First-principles data

yttrium silver palladium oxide YAg3PdO4 (P1, triclinic); r2SCAN; net magnetic moment μ: 0.00 μB per atom
NaPdZn intermetallic (Imma, orthorhombic); r2SCAN; net magnetic moment μ: 0.00 μB per atom
barium cobalt oxide BaCoO2 (I-42d, tetragonal); r²SCAN+U; net magnetic moment μ: 0.00 μB per atom
BaCaPd2O5 (Cmc21); r2SCAN; net magnetic moment μ: 0.00 μB per atom
nickel iron tungsten oxide NiFe4W3O16 (C2, monoclinic); r²SCAN+U (remark: the magnetic order is undecided); net magnetic moment μ: 0.33 μB per atom
Ni3SnO5 (P-31m); r²SCAN+U+rVV10; net magnetic moment μ: 0.00 μB per atom
nickel aluminum silicide Ni2AlSi (Fm-3m, cubic); r2SCAN; net magnetic moment μ: 0.00 μB per atom
PtO(NO3)2 (Cmme, orthorhombic); r²SCAN+rVV10 (remark: the magnetic order is undecided); net magnetic moment μ: 0.00 μB per atom
titanium chromium palladium germanide Ti3Cr2PdGe3 (Amm2, orthorhombic); r2SCAN; net magnetic moment μ: 0.29 μB per atom
Ge4S7F2 (C2, monoclinic); r²SCAN+rVV10; net magnetic moment μ: 0.00 μB per atom
Mn2Al2O7 (P2/m); r2SCAN (remark: the magnetic order is undecided); net magnetic moment μ: 0.14 μB per atom
lanthanum bismuth ruthenium oxide LaBiRuO5 (Imm2, orthorhombic); r²SCAN+rVV10; net magnetic moment μ: 0.00 μB per atom
lanthanum monofluoride (P6_3/mmc, hexagonal); r2SCAN; net magnetic moment μ: 0.00 μB per atom
ilmenite NaSbO3 (R-3); LAK; net magnetic moment μ: 0.00 μB per atom
Sr2MgO2(SO4) (Pca2_1, orthorhombic); r2SCAN; net magnetic moment μ: 0.00 μB per atom
Ti2CO (R-3m, rhombohedral); r2SCAN; net magnetic moment μ: 0.00 μB per atom